Simulation summary

When Rh₃Cu-coated iridium (111) at 180 °C under a strain of +1.5% is calculated with RPBE energies in a Boltzmann average over cells with 0 to 3 CO, the adsorbed CO coverage is 0.50 ML.